Relaxed structures from a DFT study of these cases, among others:
- the reaction HF(g) → HF(surface, split or whole) on a rearranged form of bare monoclinic ZrO2(001), after adsorbing 0.9 HF per nm²
- the reaction HF(g) → HF(surface, split or whole) on a rearranged form of bare monoclinic ZrO2(001), after adsorbing 2.8 HF per nm²
- the removal of one surface atom as H2O(g) on a rearranged form of bare monoclinic ZrO2(001), after adsorbing 2.8 HF per nm²
- the reaction HF(g) → HF(surface, split or whole) on a rearranged form of bare monoclinic ZrO2(001), after adsorbing 5.6 HF per nm²
- the removal of one surface atom as ZrF4(g) on a rearranged form of bare monoclinic ZrO2(001), after adsorbing 5.6 HF per nm²
- the removal of one surface atom as H2O(g) on a rearranged form of bare monoclinic ZrO2(001), after adsorbing 5.6 HF per nm²
- the reaction HF(g) → HF(surface, split or whole) on a rearranged form of bare monoclinic ZrO2(001), after adsorbing 8.4 HF per nm²
- the removal of one surface atom as ZrF4(g) on a rearranged form of bare monoclinic ZrO2(001), after adsorbing 8.4 HF per nm²

They can include metastable forms and reference structures, such as a clean host or a free molecule. Learned potentials proposed many of the starting structures, and made any amorphous part.

The surface at one coverage (FHO64Zr32), relaxed in r2SCAN+rVV10 with the first 24 atoms held:
98
Lattice="10.2553 0 0 0 10.4642 0 0 0 29" pbc="T T F"
O 4.068 3.734 2
O 9.196 3.734 2
O 4.068 8.966 2
O 9.196 8.966 2
O 1.314 1.067 2.239
O 6.441 1.067 2.239
O 1.314 6.299 2.239
O 6.441 6.299 2.239
Zr 2.827 5.001 2.896
Zr 7.954 5.001 2.896
Zr 2.827 10.233 2.896
Zr 7.954 10.233 2.896
Zr 0.121 2.426 3.085
Zr 5.249 2.426 3.085
Zr 0.121 7.658 3.085
Zr 5.249 7.658 3.085
O 1.55 3.726 3.686
O 6.678 3.726 3.686
O 1.55 8.959 3.686
O 6.678 8.959 3.686
O 3.697 1.302 3.989
O 8.825 1.302 3.989
O 3.697 6.534 3.989
O 8.825 6.534 3.989
O 3.965 3.993 4.566
O 9.088 3.989 4.59
O 3.955 9.217 4.605
O 9.08 9.227 4.614
O 0.925 1.575 4.976
O 6.061 1.572 4.963
O 0.928 6.811 4.985
O 6.055 6.817 4.978
Zr 2.52 2.814 5.472
Zr 7.639 2.815 5.487
Zr 2.496 8.067 5.508
Zr 7.62 8.066 5.504
Zr 4.826 0.217 5.812
Zr 9.937 0.233 5.825
Zr 9.94 5.45 5.816
Zr 4.8 5.457 5.802
O 1.225 4.149 6.337
O 6.368 4.18 6.315
O 1.226 9.409 6.349
O 6.366 9.397 6.363
O 3.274 1.291 6.706
O 8.392 1.298 6.73
O 8.382 6.545 6.748
O 3.237 6.529 6.757
O 3.656 3.874 7.103
O 8.775 3.883 7.172
O 3.599 9.083 7.225
O 8.735 9.106 7.24
O 5.689 1.049 7.625
O 0.532 1.053 7.694
O 0.482 6.25 7.693
O 5.612 6.26 7.673
Zr 2.121 4.961 8.111
Zr 7.229 4.992 8.1
Zr 2.1 10.219 8.145
Zr 7.221 10.254 8.165
Zr 4.486 2.473 8.434
Zr 9.607 2.491 8.507
Zr 4.333 7.579 8.543
Zr 9.503 7.626 8.497
O 6.081 3.627 8.989
O 0.727 8.941 9.017
O 5.798 9.009 9.037
O 0.898 3.692 9.079
O 3.002 1.274 9.313
O 8.076 1.364 9.37
O 2.754 6.466 9.43
O 7.892 6.556 9.399
O 3.389 3.909 9.658
O 8.417 4.014 9.806
O 3.112 9.17 9.901
O 8.226 9.226 9.918
O 5.394 1.606 10.333
O 0.196 1.687 10.448
O 0.053 6.77 10.442
O 5.14 6.799 10.376
Zr 2.01 2.647 10.775
Zr 7.016 2.741 10.84
Zr 1.534 8.115 10.903
Zr 6.57 8.132 10.857
Zr 4.178 0.162 10.969
Zr 9.227 0.22 11.032
Zr 8.764 5.681 11.08
Zr 3.625 5.457 11.158
F 5.363 4.192 11.637
O 0.36 9.444 11.797
O 2.91 1.252 11.943
O 2.188 4.235 11.899
O 5.513 9.432 11.854
O 7.868 1.291 11.956
O 2.732 7.019 12.023
O 7.717 6.972 12.044
O 8.033 4.09 12.289
H 7.664 4.227 13.166

The surface at one coverage (F3H3O64Zr32), relaxed in r2SCAN+rVV10 with the first 24 atoms held:
102
Lattice="10.2553 0 0 0 10.4642 0 0 0 29" pbc="T T F"
O 4.068 3.734 2
O 9.196 3.734 2
O 4.068 8.966 2
O 9.196 8.966 2
O 1.314 1.067 2.239
O 6.441 1.067 2.239
O 1.314 6.299 2.239
O 6.441 6.299 2.239
Zr 2.827 5.001 2.896
Zr 7.954 5.001 2.896
Zr 2.827 10.233 2.896
Zr 7.954 10.233 2.896
Zr 0.121 2.426 3.085
Zr 5.249 2.426 3.085
Zr 0.121 7.658 3.085
Zr 5.249 7.658 3.085
O 1.55 3.726 3.686
O 6.678 3.726 3.686
O 1.55 8.959 3.686
O 6.678 8.959 3.686
O 3.697 1.302 3.989
O 8.825 1.302 3.989
O 3.697 6.534 3.989
O 8.825 6.534 3.989
O 3.965 3.993 4.58
O 9.091 3.991 4.587
O 3.962 9.22 4.603
O 9.088 9.226 4.588
O 0.917 1.592 4.989
O 6.052 1.577 4.985
O 0.918 6.826 5
O 6.052 6.816 4.977
Zr 2.518 2.82 5.479
Zr 7.641 2.82 5.489
Zr 2.507 8.063 5.507
Zr 7.633 8.058 5.484
Zr 4.813 0.216 5.826
Zr 9.938 0.22 5.817
Zr 9.941 5.444 5.818
Zr 4.804 5.459 5.81
O 1.255 4.181 6.317
O 6.378 4.187 6.307
O 1.263 9.439 6.318
O 6.363 9.392 6.347
O 3.256 1.3 6.731
O 8.375 1.29 6.744
O 8.38 6.534 6.735
O 3.244 6.531 6.752
O 3.652 3.877 7.154
O 8.782 3.855 7.173
O 3.632 9.103 7.224
O 8.761 9.093 7.17
O 0.488 0.995 7.705
O 5.634 1.016 7.688
O 0.466 6.202 7.724
O 5.629 6.262 7.679
Zr 2.108 4.974 8.112
Zr 7.24 4.982 8.105
Zr 2.103 10.228 8.142
Zr 7.241 10.227 8.126
Zr 9.556 2.422 8.522
Zr 4.435 2.451 8.474
Zr 4.424 7.636 8.54
Zr 9.482 7.631 8.486
O 0.832 8.839 8.941
O 0.916 3.589 8.998
O 6.015 3.642 8.977
O 5.906 8.973 9.063
O 2.889 1.334 9.366
O 8.005 1.296 9.406
O 2.801 6.519 9.412
O 7.977 6.489 9.381
O 3.291 3.958 9.77
O 8.379 3.952 9.772
O 8.325 9.19 9.775
O 3.176 9.193 9.883
O 5.254 1.696 10.425
O 5.192 6.867 10.402
O 0.123 1.63 10.468
O 0.018 6.888 10.48
Zr 1.835 2.698 10.825
Zr 1.661 7.976 10.779
Zr 6.931 2.805 10.861
Zr 4.106 0.19 11.026
Zr 6.743 8.16 10.966
Zr 9.029 0.204 11.084
Zr 3.846 5.487 11.085
Zr 8.902 5.498 11.077
F 0.338 4.239 11.565
O 5.605 4.364 11.698
O 0.687 9.624 11.731
O 5.414 9.397 11.805
O 2.614 1.127 11.941
O 7.791 1.403 11.966
O 7.587 6.609 11.973
O 2.719 6.849 12.008
H 1.326 10.339 11.976
H 6.202 4.921 12.227
O 2.777 4 12.266
F 8.045 3.995 12.294
F 8.16 9.198 12.281
H 2.223 4.334 12.977

The surface at one coverage (F6H6O64Zr32), relaxed in r2SCAN+rVV10 with the first 24 atoms held:
108
Lattice="10.2553 0 0 0 10.4642 0 0 0 29" pbc="T T F"
O 4.068 3.734 2
O 9.196 3.734 2
O 4.068 8.966 2
O 9.196 8.966 2
O 1.314 1.067 2.239
O 6.441 1.067 2.239
O 1.314 6.299 2.239
O 6.441 6.299 2.239
Zr 2.827 5.001 2.896
Zr 7.954 5.001 2.896
Zr 2.827 10.233 2.896
Zr 7.954 10.233 2.896
Zr 0.121 2.426 3.085
Zr 5.249 2.426 3.085
Zr 0.121 7.658 3.085
Zr 5.249 7.658 3.085
O 1.55 3.726 3.686
O 6.678 3.726 3.686
O 1.55 8.959 3.686
O 6.678 8.959 3.686
O 3.697 1.302 3.989
O 8.825 1.302 3.989
O 3.697 6.534 3.989
O 8.825 6.534 3.989
O 3.964 3.992 4.577
O 9.092 3.992 4.577
O 3.966 9.227 4.587
O 9.094 9.227 4.587
O 0.915 1.593 5.001
O 6.042 1.593 5.001
O 0.914 6.828 4.994
O 6.041 6.828 4.994
Zr 2.517 2.824 5.484
Zr 7.645 2.824 5.484
Zr 2.513 8.06 5.487
Zr 7.64 8.06 5.487
Zr 4.815 0.212 5.828
Zr 9.943 0.212 5.828
Zr 4.801 5.451 5.812
Zr 9.928 5.451 5.812
O 1.254 4.195 6.301
O 6.382 4.195 6.301
O 1.272 9.437 6.312
O 6.4 9.437 6.312
O 3.233 6.526 6.741
O 8.361 6.526 6.741
O 3.244 1.295 6.762
O 8.372 1.295 6.762
O 3.64 3.859 7.151
O 8.768 3.859 7.151
O 3.661 9.094 7.168
O 8.789 9.094 7.168
O 0.473 0.973 7.73
O 5.601 0.973 7.73
O 0.467 6.22 7.699
O 5.594 6.22 7.699
Zr 2.106 4.998 8.087
Zr 7.233 4.998 8.087
Zr 2.131 10.223 8.126
Zr 7.259 10.223 8.126
Zr 4.387 2.405 8.506
Zr 9.515 2.405 8.506
Zr 4.421 7.663 8.512
Zr 9.549 7.663 8.512
O 0.921 8.81 8.946
O 6.048 8.81 8.946
O 0.838 3.638 8.961
O 5.966 3.638 8.961
O 2.797 1.323 9.44
O 7.925 1.323 9.44
O 2.835 6.557 9.396
O 7.963 6.557 9.396
O 3.212 3.987 9.723
O 8.34 3.987 9.723
O 3.266 9.234 9.779
O 8.394 9.234 9.779
O 5.106 1.726 10.459
O 10.234 1.726 10.459
O 0.063 6.887 10.455
O 5.19 6.887 10.455
Zr 1.709 2.805 10.804
Zr 6.837 2.805 10.804
Zr 1.788 7.992 10.809
Zr 6.915 7.992 10.809
Zr 3.875 5.439 11.044
Zr 9.003 5.439 11.044
Zr 3.805 0.281 11.188
Zr 8.933 0.281 11.188
F 0.388 9.428 11.498
F 5.516 9.428 11.498
O 0.524 4.386 11.736
O 5.652 4.386 11.736
O 2.349 1.327 12.002
O 7.477 1.328 12.002
O 2.529 6.51 11.96
O 7.656 6.51 11.96
H 1.165 4.997 12.148
H 6.293 4.997 12.148
F 3.01 3.862 12.211
F 8.138 3.862 12.211
F 2.848 9.152 12.254
F 7.976 9.153 12.254
H 0.768 0.91 12.925
H 5.895 0.91 12.925
O 4.928 0.861 13.111
O 10.055 0.861 13.111
H 4.651 1.714 13.466
H 9.779 1.714 13.466

The surface at one coverage (F9H9O64Zr32), relaxed in r2SCAN+rVV10 with the first 24 atoms held:
114
Lattice="10.2553 0 0 0 10.4642 0 0 0 29" pbc="T T F"
O 4.068 3.734 2
O 9.196 3.734 2
O 4.068 8.966 2
O 9.196 8.966 2
O 1.314 1.067 2.239
O 6.441 1.067 2.239
O 1.314 6.299 2.239
O 6.441 6.299 2.239
Zr 2.827 5.001 2.896
Zr 7.954 5.001 2.896
Zr 2.827 10.233 2.896
Zr 7.954 10.233 2.896
Zr 0.121 2.426 3.085
Zr 5.249 2.426 3.085
Zr 0.121 7.658 3.085
Zr 5.249 7.658 3.085
O 1.55 3.726 3.686
O 6.678 3.726 3.686
O 1.55 8.959 3.686
O 6.678 8.959 3.686
O 3.697 1.302 3.989
O 8.825 1.302 3.989
O 3.697 6.534 3.989
O 8.825 6.534 3.989
O 3.973 3.997 4.57
O 9.1 3.992 4.572
O 3.967 9.222 4.575
O 9.1 9.227 4.576
O 0.913 1.596 4.996
O 6.029 1.618 5.026
O 0.912 6.828 4.993
O 6.027 6.853 5.027
Zr 2.523 2.823 5.471
Zr 7.647 2.84 5.485
Zr 2.515 8.055 5.476
Zr 7.655 8.061 5.486
Zr 4.82 0.194 5.823
Zr 9.936 0.217 5.825
Zr 4.816 5.436 5.826
Zr 9.936 5.444 5.823
O 1.282 4.214 6.278
O 6.438 4.26 6.262
O 1.269 9.441 6.288
O 6.428 9.455 6.277
O 3.237 1.292 6.764
O 8.346 1.301 6.797
O 3.239 6.528 6.769
O 8.357 6.527 6.793
O 3.663 3.845 7.122
O 8.797 3.864 7.14
O 3.646 9.082 7.138
O 8.794 9.089 7.148
O 5.547 0.862 7.747
O 0.462 0.978 7.698
O 0.484 6.215 7.686
O 5.548 6.119 7.792
Zr 2.137 4.998 8.075
Zr 7.256 4.964 8.133
Zr 2.116 10.232 8.088
Zr 7.275 10.226 8.115
Zr 4.394 2.375 8.468
Zr 9.466 2.394 8.515
Zr 4.38 7.639 8.497
Zr 9.493 7.609 8.507
O 6.138 3.369 8.751
O 0.885 3.589 8.892
O 0.873 8.83 8.924
O 6.061 8.756 8.856
O 2.786 1.292 9.457
O 7.897 1.291 9.52
O 2.791 6.523 9.46
O 7.91 6.528 9.491
O 3.297 3.996 9.688
O 8.409 3.966 9.737
O 3.257 9.223 9.718
O 8.411 9.207 9.745
O 0.035 1.64 10.355
O 5.078 1.732 10.431
O 0.052 6.85 10.354
O 5.046 7.066 10.472
Zr 1.729 2.814 10.658
Zr 1.732 8.02 10.687
Zr 6.855 8.063 10.717
Zr 6.816 2.803 10.77
F 5.87 4.665 10.824
Zr 3.956 5.464 11.113
Zr 3.872 0.231 11.157
Zr 9.09 0.226 11.202
Zr 9.041 5.463 11.202
O 5.649 9.6 11.472
O 0.507 4.222 11.559
O 0.449 9.364 11.611
O 2.212 1.235 11.993
O 7.446 1.231 12.044
O 2.366 6.489 12.041
O 7.434 6.55 12.048
F 2.976 3.742 12.12
F 8.052 3.837 12.176
F 2.902 9.034 12.185
F 7.988 9.065 12.215
H 6.126 10.1 12.155
H 0.864 4.626 12.364
H 0.804 9.745 12.427
O 5.741 3.012 12.82
H 2.346 1.414 12.931
F 9.74 0.749 12.998
F 4.464 0.779 13.025
H 7.6 1.506 12.957
H 5.112 2.291 13.036
F 4.663 5.532 12.959
F 9.726 6.002 12.985
H 2.529 6.703 12.967
H 7.651 6.77 12.962
H 5.376 3.872 13.097

The surface at one coverage (F12H12O64Zr32), relaxed in r2SCAN+rVV10 with the first 24 atoms held:
120
Lattice="10.2553 0 0 0 10.4642 0 0 0 29" pbc="T T F"
O 4.068 3.734 2
O 9.196 3.734 2
O 4.068 8.966 2
O 9.196 8.966 2
O 1.314 1.067 2.239
O 6.441 1.067 2.239
O 1.314 6.299 2.239
O 6.441 6.299 2.239
Zr 2.827 5.001 2.896
Zr 7.954 5.001 2.896
Zr 2.827 10.233 2.896
Zr 7.954 10.233 2.896
Zr 0.121 2.426 3.085
Zr 5.249 2.426 3.085
Zr 0.121 7.658 3.085
Zr 5.249 7.658 3.085
O 1.55 3.726 3.686
O 6.678 3.726 3.686
O 1.55 8.959 3.686
O 6.678 8.959 3.686
O 3.697 1.302 3.989
O 8.825 1.302 3.989
O 3.697 6.534 3.989
O 8.825 6.534 3.989
O 3.979 3.998 4.563
O 9.107 3.998 4.563
O 3.979 9.23 4.563
O 9.107 9.23 4.563
O 0.883 1.641 5.048
O 6.011 1.641 5.048
O 0.883 6.873 5.048
O 6.011 6.873 5.048
Zr 2.53 2.831 5.475
Zr 7.658 2.831 5.475
Zr 2.53 8.064 5.475
Zr 7.658 8.064 5.475
Zr 4.809 0.196 5.831
Zr 9.937 0.196 5.831
Zr 4.809 5.428 5.831
Zr 9.937 5.428 5.831
O 1.335 4.279 6.238
O 6.463 4.279 6.238
O 1.335 9.512 6.238
O 6.463 9.512 6.238
O 3.227 1.302 6.788
O 8.354 1.303 6.788
O 3.227 6.535 6.788
O 8.354 6.535 6.788
O 3.689 3.852 7.112
O 8.817 3.852 7.112
O 3.689 9.084 7.112
O 8.817 9.084 7.112
O 0.389 0.824 7.807
O 5.517 0.824 7.807
O 0.389 6.056 7.807
O 5.517 6.056 7.807
Zr 2.139 4.979 8.096
Zr 7.267 4.979 8.096
Zr 2.139 10.211 8.096
Zr 7.267 10.211 8.096
Zr 4.393 2.407 8.479
Zr 9.52 2.407 8.479
Zr 4.393 7.639 8.479
Zr 9.52 7.639 8.478
O 1.048 3.366 8.733
O 6.175 3.366 8.733
O 1.048 8.598 8.732
O 6.175 8.598 8.733
O 2.8 1.293 9.505
O 7.927 1.293 9.505
O 2.8 6.525 9.505
O 7.927 6.525 9.504
O 3.321 3.994 9.683
O 8.448 3.994 9.683
O 3.321 9.226 9.683
O 8.449 9.226 9.683
O 5.088 1.845 10.457
O 10.216 1.845 10.457
O 5.088 7.077 10.457
O 10.216 7.077 10.457
Zr 1.741 2.8 10.742
Zr 6.869 2.799 10.742
Zr 1.741 8.032 10.741
Zr 6.869 8.032 10.741
F 0.77 4.635 10.878
F 5.897 4.635 10.878
F 0.77 9.868 10.876
F 5.897 9.868 10.878
Zr 3.969 0.231 11.075
Zr 9.097 0.231 11.075
Zr 3.969 5.463 11.075
Zr 9.097 5.463 11.075
O 2.441 1.261 12.008
O 7.569 1.261 12.008
O 2.44 6.494 12.008
O 7.568 6.493 12.008
F 3.079 3.822 12.122
F 8.207 3.822 12.122
F 3.079 9.054 12.122
F 8.207 9.054 12.122
F 4.756 0.463 12.94
F 9.885 0.461 12.94
O 0.717 2.954 12.892
O 5.845 2.953 12.892
F 4.756 5.695 12.94
F 9.884 5.695 12.94
O 0.717 8.188 12.891
O 5.845 8.186 12.892
H 2.432 1.403 12.959
H 7.559 1.402 12.959
H 2.43 6.634 12.959
H 7.558 6.634 12.959
H 0.124 2.195 13.052
H 5.252 2.194 13.052
H 0.252 3.774 13.124
H 5.38 3.773 13.124
H 0.123 7.43 13.052
H 5.251 7.427 13.052
H 0.255 9.01 13.123
H 5.38 9.007 13.124

The surface at one coverage (F18H18O64Zr32), relaxed in r2SCAN+rVV10 with the first 24 atoms held:
132
Lattice="10.2553 0 0 0 10.4642 0 0 0 29" pbc="T T F"
O 4.068 3.734 2
O 9.196 3.734 2
O 4.068 8.966 2
O 9.196 8.966 2
O 1.314 1.067 2.239
O 6.441 1.067 2.239
O 1.314 6.299 2.239
O 6.441 6.299 2.239
Zr 2.827 5.001 2.896
Zr 7.954 5.001 2.896
Zr 2.827 10.233 2.896
Zr 7.954 10.233 2.896
Zr 0.121 2.426 3.085
Zr 5.249 2.426 3.085
Zr 0.121 7.658 3.085
Zr 5.249 7.658 3.085
O 1.55 3.726 3.686
O 6.678 3.726 3.686
O 1.55 8.959 3.686
O 6.678 8.959 3.686
O 3.697 1.302 3.989
O 8.825 1.302 3.989
O 3.697 6.534 3.989
O 8.825 6.534 3.989
O 3.969 3.992 4.574
O 9.097 3.992 4.574
O 3.961 9.223 4.592
O 9.089 9.223 4.592
O 0.909 1.6 5.006
O 6.036 1.6 5.006
O 0.916 6.835 4.998
O 6.044 6.835 4.998
Zr 2.512 2.837 5.482
Zr 7.64 2.837 5.482
Zr 2.507 8.067 5.497
Zr 7.635 8.067 5.497
Zr 4.807 0.214 5.819
Zr 9.934 0.214 5.819
Zr 4.817 5.442 5.813
Zr 9.944 5.442 5.813
O 1.275 4.217 6.298
O 6.403 4.217 6.298
O 1.263 9.441 6.318
O 6.391 9.441 6.318
O 3.242 1.3 6.739
O 8.37 1.3 6.739
O 3.246 6.534 6.763
O 8.373 6.534 6.763
O 3.655 3.874 7.142
O 8.782 3.874 7.142
O 3.635 9.093 7.191
O 8.762 9.093 7.191
O 0.448 0.954 7.727
O 5.576 0.954 7.727
O 0.469 6.202 7.704
O 5.596 6.202 7.704
Zr 2.137 5.028 8.126
Zr 7.264 5.028 8.126
Zr 2.107 10.243 8.133
Zr 7.235 10.243 8.133
Zr 4.378 2.416 8.465
Zr 9.505 2.416 8.465
Zr 4.371 7.601 8.498
Zr 9.499 7.601 8.498
O 0.927 3.587 8.921
O 6.055 3.587 8.921
O 0.901 8.803 8.97
O 6.029 8.803 8.97
O 2.739 1.387 9.338
O 7.867 1.387 9.338
O 2.784 6.582 9.444
O 7.911 6.582 9.444
O 3.321 4.036 9.728
O 8.449 4.036 9.728
O 3.257 9.153 9.8
O 8.385 9.153 9.8
O 5.092 1.854 10.435
O 10.219 1.854 10.435
O 0.033 6.845 10.409
O 5.161 6.845 10.409
H 3.83 9.628 10.424
H 8.957 9.628 10.424
Zr 1.883 2.722 10.651
Zr 7.011 2.721 10.651
H 5.045 0.94 10.759
H 10.173 0.94 10.759
Zr 1.627 8.055 10.842
Zr 6.754 8.055 10.842
Zr 4.027 5.39 11.225
Zr 9.155 5.39 11.225
F 0.377 9.872 11.317
F 5.504 9.872 11.317
F 0.677 4.249 11.451
F 5.805 4.249 11.451
O 2.471 6.487 11.948
O 7.598 6.487 11.948
F 1.827 1.306 12.141
F 6.955 1.306 12.141
F 3.129 3.56 12.145
F 8.256 3.56 12.145
F 2.674 9.323 12.264
F 7.801 9.323 12.264
H 4.508 2.017 12.828
H 9.636 2.017 12.828
F 0.648 8.069 12.769
F 5.775 8.069 12.769
H 2.25 6.391 12.917
H 7.377 6.391 12.917
F 4.513 5.567 13.159
F 9.641 5.567 13.159
O 4.623 1.243 13.398
O 9.751 1.243 13.398
Zr 1.059 10.081 13.44
Zr 6.186 10.081 13.44
H 3.772 1.089 13.868
H 8.9 1.089 13.868
H 0.742 5.848 14.055
H 5.869 5.848 14.055
O 1.644 6.062 14.389
O 6.771 6.062 14.389
F 2.249 0.744 14.524
F 7.377 0.744 14.525
F 4.733 9.554 14.644
F 9.861 9.554 14.644
H 2.036 5.246 14.713
H 7.163 5.245 14.713
H 2.019 7.765 14.775
H 7.146 7.765 14.775
O 2.157 8.729 14.86
O 7.285 8.729 14.86
H 3.116 8.918 14.884
H 8.244 8.918 14.884
